First-principles data

formula; case; functional; remark; Zn 2p3/2 BE (vs. E_vac of the adsorbate-free surface, one-point calibration to experiment) [eV]
amorphous InGaZnO4 with 6.9 OH per nm²; "surface Zn atom (bonded to 4 O; 1.1 Å below the adsorbate-free surface's top heavy atom) beside intact adsorbed WF6, coverage 0.86 per nm²"; r2SCAN ΔSCF on r2SCAN+rVV10 geometries; "its lab check passed, but had no case like this; one small patch, and a learned potential made the glass; the surface is metastable, as it has a lower form; its calibration, in a metal, may not carry over; a bond of the surface opens"; 1026.93
hydroxylated wurtzite ZnO(0001), with 5.6 bridging OH per nm²; "surface Zn atom (bonded to 4 O; 1.3 Å below the adsorbate-free surface's top heavy atom) beside the adsorbed product of the step OH* + CF3COOH → O2CCF3* + H2O, coverage 0.92 per nm²"; r2SCAN ΔSCF on r2SCAN+rVV10 geometries; "its lab check passed, but had no case like this; the slab has an unscreened polarization field; the slab's own field lowers the top's lines by roughly 0.2 eV against the substrate's; its calibration, in a metal, may not carry over; the product may have lower forms"; 1024.73